DFT results

We ran r2SCAN on an O atom (bonded to 1 In, 1 Ga and 1 Zn; 3.18 Å from the defect) at interstitial H (charge -1; as a hydroxyl; nearest metals Zn at 2.4 Å, In at 2.6 Å, In at 3.0 Å, Ga at 3.2 Å and Ga at 3.2 Å) in low-density amorphous InGaZnO4 (5.24 g/cm³) (remark: such values missed their lab check; a learned potential made the glass; metals trap two of the electrons, and in HSE06 such forms are almost never as stable as charge +1; includes a lasting rearrangement of the glass) and found that its ¹⁷O NMR quadrupolar coupling parameter C_Q is 5.24 MHz and its η_Q is 0.33. When a Zr atom (in C7H11NZr; bonded to N and 5 C, and to 2 O of the surface) of the adsorbed product of the step O-Zr(C5H5)(NMe2)2* + H → O-Zr(C5H5)(NMe2)* + HNMe2 (earlier: ZrCp(NMe2)3 binds at O-H and loses NMe2 as HNMe2) on SiO2(101) (α-cristobalite, single SiOH: 4.9 nm⁻²) (adsorbed at a surface density of 0.61 × 10¹⁴ per cm²) is calculated with r²SCAN ΔSCF on r²SCAN+rVV10 geometries (remark: its lab check passed, but had no case like this; its calibration, in a metal, may not carry over; the product may have lower forms; about the mean of a spin-split line; less sure for a transition metal in a compound), the Zr 3d5/2 core ionization energy (relative to the vacuum level of the surface with no adsorbate, calibrated using one experimental peak) is 185.65 eV.